Computed values

At the PBEsol level, Ni₂CuSn (space group Fm3̄m, no. 225) shows a density of states within about 0.2 eV of the Fermi level of 0.537 states/eV per atom and a mean Fermi velocity of 6.231 10⁵ m/s.